Simulation summary

bare ruthenium(0001), reaction [C5H6O2]H* + TiCl4 → [C5H6O2]TiCl3* + HCl at a full inhibitor layer of acetylacetone (enol) (bound by Hacac → C5H7O2* + ½ H2; 2.5 per nm²), 1.57 nm² cell, gas at 10 Pa; transition-state theory on r²SCAN+rVV10 (remark: not checked against measurements; from a constrained structure, not a true saddle; the top may be a constrained point on the way into the layer; with estimated vibrations); Arrhenius activation energy at 250 °C, relative to the adsorbed state 0.26 eV; log10 of the prefactor of the reaction from the adsorbed state in s⁻¹ at 250 °C 12.1; log k (base 10, k in s⁻¹) for the surface reaction from the adsorbed state at 250 °C 9.7
bare tungsten(110), reaction Si2Cl6 → Si(SiCl3)Cl2* + Cl* at a full inhibitor layer of butanethiol (bound by BuSH → C4H9S* + ½ H2; 6.1 per nm²), 1.48 nm² cell, gas at 10 Pa; transition-state theory on r²SCAN+rVV10 (remark: not checked against measurements; from a constrained structure, not a true saddle; the inhibitors move aside, over an unknown barrier; with estimated vibrations); Arrhenius activation energy at 400 °C, relative to the adsorbed state 2.93 eV; log10 of the prefactor of the reaction from the adsorbed state in s⁻¹ at 400 °C 12.4; log k (base 10, k in s⁻¹) for the surface reaction from the adsorbed state at 400 °C -9.5; lg of the reactive collision probability at the surface at 400 °C -25.0
non-crystalline Al2O3 with 7.2 surface OH groups per square nanometer, reaction MoF6 → MoF5* + F* at a full inhibitor layer of butylphosphonic acid (bound by BuPO3H2 + OH* → PC4H10O3* + H2O; 5.4 per nm²), 1.11 nm² cell; HSE06-D3(BJ)//r²SCAN+rVV10 (remark: not checked against measurements; from a constrained structure, not a true saddle; one patch of a glass that a learned potential made; the reference layer relaxed to a lower form; the slab has a lower form); change in transition-state energy on inhibition, inhibited minus uninhibited, most favourable site on each surface 6.50 eV
non-crystalline HfO2 with 6.7 surface OH groups per square nanometer, Hf(NO3)4 adsorbed on a full inhibitor layer of acetic acid (bound by AcOH + OH* → C2H3O2* + H2O; 6.7 per nm²), less one molecule per cell,, 1.19 nm² cell; transition-state theory on HSE06-D3(BJ)//r²SCAN+rVV10 (remark: not checked against measurements; one patch of a glass that a learned potential made; with estimated vibrations); activation energy for molecular desorption from the Arrhenius equation at 250 °C 1.44 eV; 150 °C rate constant for desorption as the intact molecule, as log10(k/s⁻¹) 3.5; 250 °C rate constant for desorption as the intact molecule, as log10(k/s⁻¹) 6.8; 350 °C rate constant for desorption as the intact molecule, as log10(k/s⁻¹) 9.0